Calculated properties

formula  space group  system  method  remark  result
bare Ru(0001) slab  -  (1-ethyl-1,4-cyclohexadiene)(ethylbenzene)ruthenium adsorbed on a full inhibitor layer of butylphosphonic acid (bound by BuPO3H2 → PC4H10O3* + ½ H2; 5.7 per nm²), less one molecule per cell,, 1.57 nm² cell  optB88-vdW//r2SCAN+rVV10  not checked against measurements; the reference layer relaxed to a lower form  molecular adsorption energy (negative if bound) -1.01 eV
a-HfO<sub>2</sub> (6.7 OH/nm²)  -  reaction [C2H5S]* + Hf(NMe2)4 → NMe2* + [C2H5S]Hf(NMe2)3 (Hf(NMe2)4 = tetrakis(dimethylamido)hafnium) at a full inhibitor layer of ethanethiol (bound by EtSH + OH* → C2H5S* + H2O; 3.3 per nm²), less one molecule per cell,, 1.19 nm² cell, gas at 10 Pa  transition-state theory on rev-vdW-DF2//r2SCAN+rVV10  not checked against measurements; an unconfirmed saddle; one patch of a glass that a learned potential made; with estimated vibrations  log10 of the rate constant of the reaction from the adsorbed state in s⁻¹ (250 °C) 0.0
methylated amorphous SiO2 (a model of SiOCH), with 2.8 Si-CH3 and 1.4 OH per nm²  -  benzotriazole adsorbed, 1.45 nm² cell, gas at 10 Pa  transition-state theory on HSE06-D3(BJ)//r2SCAN+rVV10  not checked against measurements; one patch of a glass that a learned potential made; the slab may have a lower form  log10 of the equilibrium fractional coverage by the intact molecule, ignoring reactions (250 °C) -4.5
bixbyite diindium trioxide  -  vacancy-Ga pair (V<sub>In</sub>–Ga<sub>In</sub>), charge -3, on the In site with 6 O at 2.18 Å and the In site with 6 O at 2.13 to 2.23 Å, atom: O with 1 Ga at 1.87 Å and 2 In at 2.12 to 2.15 Å, 1.9 Å from the defect  r2SCAN  -  Bader charge of O (ground state) -1.27 e; change in the Bader charge of O (from the perfect crystal) 0.02 e
bare W(110) vs. amorphous Si<sub>3</sub>N<sub>4</sub>, NH<sub>2</sub> and NH densities 4.3 and 4.3 nm⁻²  -  initial uptake of Mo(C6H6)2 with no inhibitor, precursor at 10 Pa  transition-state theory on r2SCAN+rVV10 (no better than guessing on published processes)  this method missed its lab check on sticking probabilities; first steps on ideal surfaces, not a film's selectivity; one patch of a glass that a learned potential made; the limits are for a further step that takes 1 s or no time; the slab has a lower form; this approach missed its lab check on selectivity; uptake on Si3N4 may be too low; uptake on W(110) may be too high  lower limit of log10 of the uptake rate on W(110) over that on Si3N4 (150 °C) 16.8; lower limit of log10 of the uptake rate on W(110) over that on Si3N4 (250 °C) 14.5; lower limit of log10 of the uptake rate on W(110) over that on Si3N4 (350 °C) 13.0; upper limit of log10 of the uptake rate on W(110) over that on Si3N4 (150 °C) 20.4; upper limit of log10 of the uptake rate on W(110) over that on Si3N4 (250 °C) 17.4; upper limit of log10 of the uptake rate on W(110) over that on Si3N4 (350 °C) 15.2
Te-doped GaN (P63mc, 2.08% of N sites substituted, 9.2×10²⁰ cm⁻³)  -  periodic array of neutral dopants, at the undoped r2SCAN lattice, no spin-orbit coupling  LAK on r2SCAN geometries  the same calculation in HSE06 missed its lab check  Fermi level above the valence band edge 3.667 eV; rise of the absorption edge 1.123 eV; optical effective mass of the electrons 0.432 m_e; unscreened plasma energy 1.71 eV
aqueous cleavage of the Ge-O bond of GeF3-OSiH3 (a cluster model of SiGe's oxide) by H2O2 (keeping its O-O bond)  -  3 further explicit waters, etchant at 1 mol/L, associative path  PBE0-D3(BJ)/SMD//B3LYP-D4  this method missed its lab check; no saddle was found, so a constrained structure stands in for it  Gibbs energy of the first transition state relative to the separated reactants (Ge-O forms and H transfer, 25 °C) 34.9 kJ/mol
non-crystalline InGaZnO<sub>4</sub> formed by cooling at 3 kelvin per picosecond  -  Ga atom (bonded to 5 O; to 6 O without the defect; 2.06 Å from the defect) at an O vacancy (charge 0; the missing O was bonded to 2 In, 1 Ga and 1 Zn; nearest metals Zn at 1.5 Å, In at 1.9 Å, Ga at 2.1 Å, In at 3.0 Å and Ga at 3.6 Å)  HSE06 on r2SCAN geometries  such values missed their lab check; a learned potential made the glass; includes a lasting rearrangement of the glass; the sign means little, as η is near 1  quadrupole coupling C_Q of ⁷¹Ga -17.8 MHz
wurtzite gallium mononitride  No. 186  H replacing N, with the pure elements as reservoirs  rev-vdW-DF2 with HSE06 band edges  not checked against measurements  formation energy with Fermi level in mid gap 2.94 eV; most stable charge with Fermi level in mid gap 2 e
SiH(NMe2)3 adsorbed on Si(100)-(2×1), with one OH and one H on each dimer, and every OH on the same side of the row  -  coverage 0.85 per nm², intact  r2SCAN+rVV10  -  net Bader charge on the adsorbate 0.09 e; vacuum level shift on adsorption -0.58 eV
Mo(110) + (2×1)-O(3-fold hollow) at θ = 1/2  -  inhibitor layer of butanethiol (bound by BuSH → C4H9S* + ½ H2), 1.82 nm² cell  RPBE//r2SCAN+rVV10  r2SCAN+rVV10 missed its lab check on layers' densities and losses  reaction energy per added molecule (from 3.3 to 3.9 per nm²) -0.16 eV; reaction energy per added molecule (from 3.9 to 4.4 per nm²) -0.83 eV; reaction energy per added molecule (from 4.4 to 5 per nm²) 1.24 eV; reaction energy per added molecule (from 5 to 5.5 per nm²) 2.24 eV
dissociative electron attachment to gas-phase VO(NH<sub>2</sub>)<sub>2</sub> yielding O⁻ and V(NH<sub>2</sub>)<sub>2</sub>  -  -  CCSD(T)//ωB97X-D3(BJ)  not checked against measurements; some of this molecule's thresholds have a large triples correction  thermochemical threshold energy at 0 K 5.60 eV
gas-phase reaction Mo((CH3)3CN)2(N(CH3)2)2 → Mo((CH3)3CN)(N(CH3)2)2 + (CH3)3CN  -  -  optB88-vdW//PBE0-D3(BJ)  not checked against measurements; a ground state's spin is unsure; a species has a lower, rearranged form  reaction enthalpy at 298 K 495.6 kJ/mol
clean Si(001)-(2×1) surface with As as the topmost atomic layer  -  reaction P (adatom) + As (top layer) → P (top layer) + As (adatom) (an adatom's exchange into the top layer), 2.36 nm² cell  HSE06-D3(BJ)//r2SCAN+rVV10  not checked against measurements  activation barrier 0.87 eV; reverse barrier 0.05 eV
bare W(110) slab  -  reaction C2H5S* → C2H5* + S* at a full inhibitor layer of diethyl sulfide (bound by Et2S → C2H5S* + C2H5*; 2.7 per nm²), 1.48 nm² cell  transition-state theory on rev-vdW-DF2//r2SCAN+rVV10  r2SCAN+rVV10 missed its lab check on layers' densities and losses; the loss may only thin the layer; the product can fall back, so it assumes a further step that takes 1 s; the products may lie far above their lowest places  log10 of the net rate per site in s⁻¹, ignoring competing reactions (150 °C) 9.4; log10 of the net rate per site in s⁻¹, ignoring competing reactions (250 °C) 7.6; log10 of the net rate per site in s⁻¹, ignoring competing reactions (350 °C) 6.4; log10 of the net rate per site in s⁻¹, ignoring competing reactions (450 °C) 5.5
dissociation of Mo(NH<sub>2</sub>)Br<sub>3</sub>* into MoBr<sub>3</sub>* and NH<sub>2</sub>* on Mo/N-terminated β-Mo<sub>2</sub>N(001)  -  -  harmonic transition-state theory on r2SCAN+rVV10//rev-vdW-DF2  the same calculation in rev-vdW-DF2 missed its lab check on barriers; may include the slab's own magnetism; a reactant or product has no intact minimum; further bonds break past the saddle  log10 of the forward rate constant in s⁻¹ (200 °C) -0.9; log10 of the forward rate constant in s⁻¹ (300 °C) 1.5; log10 of the forward rate constant in s⁻¹ (400 °C) 3.2
wz-CoO(0001) with 5.7 bridging OH nm⁻², as a model of the native oxide on cobalt  -  reaction O-H* + Mo(NMe2)4 → O-Mo(NMe2)3* + HNMe2 (Mo(NMe2)4 = tetrakis(dimethylamido)molybdenum), 1.40 nm² cell  r2SCAN+rVV10  -  length of the new Mo-O bond in the product 1.91 Å
Rh(111) (clean surface)  -  surface Rh atom (bonded to 9 Rh, and to C of the adsorbate; level with the adsorbate-free surface's top heavy atom; one of 3 alike) beside the adsorbed product of the step InMe3 → InMe2* + Me*, coverage 1.01 per nm²  RPBE ΔSCF on r2SCAN+rVV10 geometries  its lab check passed, but had no case like this; the product may have lower forms  core-level Rh 3d5/2 binding energy (from the Fermi level, calibrated to one measured line) 306.93 eV; core-level Rh 3d5/2 binding-energy shift (relative to the substrate's own line) -0.29 eV
clean Si(001)-(2×1) surface with Sb as the topmost atomic layer  -  reaction P (adatom) + Sb (top layer) → P (top layer) + Sb (adatom) (incorporation of an adatom), 2.36 nm² cell  RPBE//r2SCAN+rVV10  not checked against measurements; includes a rearrangement of the surface  incorporation energy (negative if favourable) -0.89 eV
β-Ga2O3 (C2/m) with Br on 5.56% of the O sites (3.2×10²¹ cm⁻³)  -  periodic array of neutral dopants, site beside 3 Ga (1 of them tetrahedral), at the undoped r2SCAN lattice, no spin-orbit coupling  r2SCAN  not checked against measurements; forms that distort the whole host were lower  shift of the valence band edge on doping (aligned at the host's cores) 0.260 eV; spectral weight kept by the valence band edge 63 %; share of the valence band edge on Br 23 %; shift of the conduction band edge on doping (aligned at the host's cores) -0.026 eV; spectral weight kept by the conduction band edge 91 %; share of the conduction band edge on Br 1.9 %
borophosphosilicate glass with three B and two P to 14 Si (modelled as Si28B6P4O75)  -  reaction B-O + HCl → B-Cl + H-O of one molecule with one B-O bond, at one 1.37 Å bond picked for a low transition state, with the attacked B bonded to 3 O, and the leaving O to 1 B and 1 Si at an angle of 118° to the bond  r2SCAN on r2SCAN+rVV10 geometries  barely checked against measurements; the glass is a bond-switching model; probably about 0.2 eV too low, to judge by coupled cluster on molecules; the attacked bond doesn't fully break  transition-state energy (relative to the free gas and the empty glass) 1.00 eV; activation barrier (from the molecule's lowest state beside the bond) 1.33 eV
a-Si<sub>3</sub>N<sub>4</sub> with 4.3 NH<sub>2</sub>/nm² and 4.3 NH/nm²  -  reaction N-H* + RuCpEt(CO)2 → N-RuEt(CO)2* + CpH (RuCpEt(CO)2 = dicarbonyl(cyclopentadienyl)(ethyl)ruthenium) at a full inhibitor layer of acetic acid (bound by AcOH + NH2* → C2H3O2* + NH3; 4.3 per nm²), 1.16 nm² cell, gas at 10 Pa  transition-state theory on optB88-vdW//r2SCAN+rVV10  not checked against measurements; its edge-sharing tetrahedra may be unusually reactive; one patch of a glass that a learned potential made; the slab has a lower form; with estimated vibrations  log10 of the rate constant of the reaction from the adsorbed state in s⁻¹ (250 °C) -13.6
amorphous HfOF<sub>2</sub>  -  reaction HfCl2* + F* + HCl(g) → HfCl3* + HF(g) at a top Hf atom (originally bonded to 6 F), 1.39 nm² cell  r2SCAN+rVV10  not checked against measurements; one site of one small amorphous model  reaction energy of the ligand's uptake 0.31 eV
tetragonal (P42/nmc) Hf0.5Zr0.5O2 with Sn on 6.25% of the cation sites and uncompensated vacancies on 1.56% of the O sites  -  stress-free, one quasi-random Hf15Zr15Sn2O63 cell  r2SCAN+rVV10  -  effective coordination number of O 3.2; mean bond length of O 2.136 Å
a 5-atom Cu cluster on TiN(111), with a full layer of O in the places of the next N  -  unreacted with the surface  PBEsol  the same calculation in r2SCAN+rVV10 missed its lab check; an idealized termination; the flat form isn't level  energy of the heaped or upright form less the flat-lying form -0.33 eV
diamond-cubic Ge  Fd-3m  Ga on Ge's site, charge -1  HSE06  -  distance from Ga to Ge (the 4 nearest Ge) 2.43 Å; stretching force constant between Ga and Ge (the 4 nearest Ge) 7.0 eV/Å²
dissociation of Si<sub>2</sub>H<sub>6</sub>* into SiH<sub>3</sub>SiH<sub>2</sub>* and H* on the Si-terminated (112) surface of tetragonal MoSi<sub>2</sub> precovered with 16.9 Si/nm²  -  1.24 nm² cell  harmonic transition-state theory on r2SCAN+rVV10//rev-vdW-DF2  the same calculation in rev-vdW-DF2 missed its lab check on clean surfaces' barriers; the surface itself rearranges; the layer rearranges into a lower form than its reference; the layer has a lower arrangement that the search missed; counts from the reactant's rearranged layer  log10 of the forward rate constant in s⁻¹ (200 °C) 8.3; log10 of the forward rate constant in s⁻¹ (300 °C) 9.0; log10 of the forward rate constant in s⁻¹ (400 °C) 9.4; log10 of the backward rate constant in s⁻¹ (300 °C, per site at unit coverages) -3.6
bcc W(110) / 4 atomic planes of hcp Ti(0001) / fcc Cu(111) junction  -  listed from the bottom up, matched at 10:9:12 surface cells, strained by up to 2.2%, each crystal's close-packed rows turned from the last one's by 0° then 29°  PBEsol + Landauer transport  the same calculation in r2SCAN missed its lab check on sharp joins of pure metals; an idealized interface  specific resistance 5.21 fΩ m²; mean electron reflection probability (incident from the lower W) 82.4 %; mean electron reflection probability (incident from the upper Cu) 85.5 %; Landauer conductance per area 0.1611 ×10¹⁵ S/m²
ligand dissociation over Si-terminated NiSi<sub>2</sub>(111) (*Ni(CH<sub>3</sub>C(O)CHC(CH<sub>2</sub>)O) → *Ni + *CH<sub>3</sub>C(O)CHC(CH<sub>2</sub>)O)  -  -  optB88-vdW//rev-vdW-DF2  the same calculation in rev-vdW-DF2 missed its lab check; the saddle has no imaginary mode on a rigid slab; the surface itself rearranges; the barrier may be too low, as DFT didn't follow the whole path; an earlier saddle may be higher  activation barrier from the adsorbed reactant 0.90 eV
an adlayer of Me-amd on Ru/Si-terminated CsCl-type RuSi(110)  -  1.7 nm² cell, Me-amd: N,N'-dimethylacetamidinate  rev-vdW-DF2  a forced packing, past saturation  work function (4.1 per nm²) 2.25 eV; mean Bader charge per adsorbate (4.1 per nm²) -0.70 e; work function (4.7 per nm²) 2.21 eV; mean Bader charge per adsorbate (4.7 per nm²) -0.72 e
amorphous In-Ga-O with In:Ga = 1:1  -  In atom (bonded to 6 O at 2.02 to 2.61 Å), defect-free, quenched sample 3  r2SCAN with semicore states  such values missed their lab check, which had only other elements; a learned potential made the glass  quadrupole coupling C_Q of ¹¹⁵In -333 MHz
monoclinic P21/c polymorph of HfO<sub>2</sub> doped with yttrium (6.25% of metal sites, each cation plane normal to the polar phase's b axis filled before the adjacent one is started) and compensated by oxygen vacancies (1.56% of oxygen sites)  -  stress-free, Hf30Y2O63 cell  HSE06 on r2SCAN+rVV10 geometries  not checked against measurements  calculated band gap (counting any defect levels) 5.15 eV